{"compound": "ordered Pb₂SnSe₁.₅Te₁.₅", "space_group": "P1", "system": "neutral missing lead atom (site 4 of 4), 24-atom supercell, elemental reference states", "method": "r²SCAN", "ΔEf [eV]": 1.53}
{"compound": "PbLi₂K₂O₄", "space_group": "C2/m", "system": "neutral potassium self-interstitial, 27-atom supercell, elemental reference states", "method": "GGA-PBEsol", "ΔEf [eV]": 1.62}
{"compound": "Sn₃WS₅Se₃", "space_group": "Cm", "system": "neutral tungsten self-interstitial, 24-atom supercell, elemental reference states", "method": "GGA-PBEsol", "ΔEf [eV]": -0.69}
{"compound": "ordered In₀.₅Al₀.₅As₀.₅Sb₀.₅", "space_group": "Cm", "system": "neutral arsenic-on-indium antisite (next to 4 Sb), 32-atom supercell, elemental reference states", "method": "r²SCAN", "ΔEf [eV]": 1.42}
{"compound": "TaZr₂HfSe₈", "space_group": "P2/m", "system": "neutral missing zirconium atom (site 1 of 2), 24-atom supercell, elemental reference states", "method": "rev-vdW-DF2", "remark": "doubtful: two programs disagree under rev-vdW-DF2", "ΔEf [eV]": 6.56}
{"compound": "Cs3Rb2CuSb2", "space_group": "R-3m", "system": "neutral Cs vacancy (next to 2 Cs, 6 Rb and 6 Sb), 32-atom cell, from the pure elements", "method": "PBEsol+D3", "remark": "doubtful: it includes the strain energy of another functional's geometry", "ΔEf [eV]": 1.39}
{"compound": "AlIn₂Sc₅", "space_group": "I4/mmm", "system": "neutral missing scandium atom (next to 2 Al, 4 In and 6 Sc), 32-atom supercell, elemental reference states", "method": "DFT-LDA", "remark": "doubtful: it includes the strain energy of another functional's geometry", "ΔEf [eV]": 1.80}
{"compound": "AlGa₅InAs₇", "space_group": "R3m", "system": "neutral missing gallium atom (site 2 of 5), 42-atom supercell, elemental reference states", "method": "r2SCAN+D3(BJ)-ATM", "remark": "doubtful: it includes the strain energy of another functional's geometry", "ΔEf [eV]": 3.87}
{"compound": "Tl2HgSe2", "space_group": "P21/c", "system": "neutral Se-on-Hg antisite, 30-atom cell, from the pure elements", "method": "PET-OMat-S (machine-learned potential)", "ΔEf [eV]": 1.18}
{"compound": "InMg₄Sr₂Ge₃", "space_group": "P4̄m2", "system": "neutral germanium-on-magnesium antisite (site 2 of 3), 30-atom supercell, elemental reference states", "method": "PET-OMAD-S (machine-learned potential)", "ΔEf [eV]": 0.96}
{"compound": "Sn₂S₃ (tin sesquisulfide)", "system": "neutral tin-on-sulfur antisite (3-fold site) in a sheet, supercell of 30 atoms, under sulfur-rich conditions", "method": "HSE", "ΔEf [eV]": 3.30}
{"compound": "In2SbBi", "space_group": "P-4m2", "system": "neutral Sb-on-In antisite, 32-atom cell, from the pure elements", "method": "GGA-PBEsol", "ΔEf [eV]": 1.15}